monoclinic BaLaV$_{2}$O$_{6}$ (space group P2)
functional: r2SCAN+U
magnetic moment: 0.00 Bohr magnetons per atom

orthorhombic CaMnTiN$_{3}$ (space group Cmcm)
functional: DFT-r2SCAN
magnetic moment: 0.00 Bohr magnetons per atom

tetragonal BiAlO$_{4}$ (space group I4$_{1}$md)
functional: r2SCAN+rVV10
magnetic moment: 0.00 Bohr magnetons per atom

Mo11P (space group P-3m1)
functional: DFT-r2SCAN
magnetic moment: 0.00 Bohr magnetons per atom

monoclinic AlMo$_{4}$N$_{5}$ (space group Cm)
functional: DFT-r2SCAN
magnetic moment: 0.00 Bohr magnetons per atom

tetragonal Co$_{2}$PtSn (space group I$\bar{4}$m2)
functional: DFT-r2SCAN
remark: the magnetic order is undecided
magnetic moment: 0.00 Bohr magnetons per atom

triclinic Ba$_{2}$GeSiP$_{4}$ (space group P$\bar{1}$)
functional: DFT-r2SCAN
magnetic moment: 0.00 Bohr magnetons per atom

orthorhombic MgHfTa$_{2}$N$_{4}$ (space group Pmma)
functional: DFT-r2SCAN
magnetic moment: 0.00 Bohr magnetons per atom

Sn3O5Te (space group P21)
functional: r2SCAN+rVV10
magnetic moment: 0.00 Bohr magnetons per atom

orthorhombic LiHgBi (space group Pnma)
functional: r2SCAN+D4
magnetic moment: 0.00 Bohr magnetons per atom

tetragonal ScC$_{3}$Bi$_{4}$ (space group P4/mmm)
functional: r2SCAN+rVV10
magnetic moment: 0.00 Bohr magnetons per atom

tetragonal Mn$_{2}$NiGa (space group I4/mmm)
functional: DFT-r2SCAN
remark: the magnetic order is undecided
magnetic moment: 0.00 Bohr magnetons per atom

monoclinic Zr$_{7}$B$_{3}$ (space group P2$_{1}$/m)
functional: DFT-r2SCAN
magnetic moment: 0.00 Bohr magnetons per atom

LuAg3Br6 (space group P2/m)
functional: r2SCAN+rVV10
magnetic moment: 0.00 Bohr magnetons per atom

monoclinic AgAsSe$_{3}$ (space group P2$_{1}$)
functional: r2SCAN+rVV10
magnetic moment: 0.00 Bohr magnetons per atom

trigonal Zr$_{3}$Co$_{3}$NiSn$_{3}$ (space group P3m1)
functional: DFT-r2SCAN
magnetic moment: 0.00 Bohr magnetons per atom